First-principles data

DD-PBE0 on HSE06 geometries predicts that Ta on Hf's site next to interstitial N in monoclinic HfO2 (space group P21/c) (charge +1, spin 1/2, about C1 symmetry, nucleus: O with 2 Hf at 2.07 Å and 1 Ta at 2.09 Å, 2.61 Å from the atom with the most spin) (remark: this charge is never the stable one; the sign means little, as η is near 1) has a ¹⁷O CQ of -1.48 MHz.
r²SCAN on HSE06 geometries gives S on O's site in α-Al2O3 (space group R-3c) (charge +1, spin 1/2, about C2 symmetry, nucleus: O with 4 Al at 1.87 to 2.00 Å, 2.67 Å from the atom with the most spin, mean of 2 alike) (remark: this charge is never the stable one) a ¹⁷O CQ of 2.36 MHz and a net unpaired spin inside the atomic Voronoi polyhedron of 0.045 electrons.